With r2SCAN+U, we obtain for Ni2V4O9 (space group #9) a density of 5.20 g/cm³ and an energy above competing phases of 21 meV/atom.
With GGA-PBEsol, we obtain for B2 TiBe a density of 3.85 g/cm³, an energy above competing phases of -1 meV/atom and a states at Fermi level of 0.22 per eV per atom.
Experiment gives CaMoO4 (I41/a) a density of 4.246 g/cm³ (powellite, single crystal). With r2SCAN meta-GGA, we obtain for powellite (calcium molybdenum oxide) a density of 4.27 g/cm³, an energy above competing phases of -186 meV/atom and a cohesive energy of 5.93 eV/atom.
Calculations on AlIr2O6 (space group #136) with r2SCAN meta-GGA yield a density of 9.33 g/cm³, an energy above competing phases of -9 meV/atom, a cohesive energy of 5.45 eV/atom and a states at Fermi level of 0.35 per eV per atom.
Calculations on SnVO4 (space group I41md) with r2SCAN+U yield a density of 5.90 g/cm³ and an energy above competing phases of 40 meV/atom.
Calculations on Cr8O21 (space group #2) with r2SCAN+U yield a density of 3.08 g/cm³ and an energy above competing phases of 38 meV/atom.
With r2SCAN meta-GGA, we obtain for WCo7 (space group P-6m2) a density of 11.17 g/cm³, an energy above competing phases of 161 meV/atom, a cohesive energy of 4.97 eV/atom and a states at Fermi level of 0.96 per eV per atom.
Calculations on CaCoF5 (space group C2/c) with r2SCAN+U yield a density of 3.24 g/cm³ and an energy above competing phases of -12 meV/atom.